Computed values

tetragonal Cs2NaLiSe2 (space group P-4m2, No. 115) | TM | volume 30.5 Å³ per atom
trigonal KRbTeSe (space group P3m1, No. 156) | hybrid DFT (HSE06) | density 3.319 g/cm³ | mean distance to the nearest neighbour 3.074 Å | lattice constant a 5.591 Å | lattice constant c 6.119 Å | mean distance from the K site to its 12 nearest neighbours 4.062 Å
tetragonal CaMnSn (space group P4/nmm, No. 129) | DFT (PBEsol) | formation energy -0.30 eV per atom
orthorhombic Sr2NiO3 (space group Immm, No. 71) | DFT (PBEsol) | volume 13.8 Å³ per atom